Calculated properties

Crystal & Symmetry & Functional & Remark & Mixing energy relative to Ge3Sn3Si2 and C3Sn3Si2 in the Cm structure [meV atom⁻¹] \\
\hline
Ge2CSn3Si2 & No. 8 & PBEsol+D3(BJ) & doubtful: it includes the strain energy of another functional's geometry & 44.62 \\
GeC2Sn3Si2 & P1 & LDA & doubtful: it includes the strain energy of another functional's geometry & 22.75 \\